First-principles data

Formula; Symmetry; Theory; Remark; Ions' part of the Pockels coefficient (r22) [pm/V]
hexagonal BaSb; P-6m2; r2SCAN and r2SCAN+rVV10; signs depend on the cell's orientation; 0.13